Q: What does DD-PBE0 on HSE06 geometries give for a Sc(Mg)-F(O) pair in MgO in Fm-3m, no. 225 (charge 0, spin 1, about Cs symmetry, nucleus: Sc with 5 O at 2.19 to 2.26 Å and 1 F at 2.34 Å, part of the defect and with the most spin) (remark: not checked against measurements; the ground state is unsure)?
A: The quadrupole coupling eQVzz/h of ⁴⁵Sc is 15.0 MHz.

Q: What does PBEsol on HSE06 geometries give for a Sc(Ga)-Li(Ga) pair in wurtzite GaN in P6_3mc, no. 186 (charge -1, spin 1/2, about C1 symmetry, nucleus: Sc with 4 N at 1.99 to 2.11 Å, part of the defect, 4.65 Å from the atom with the most spin) (remark: not checked against measurements; the sign means little, as η is near 1)?
A: The quadrupole coupling eQVzz/h of ⁴⁵Sc is 13.2 MHz.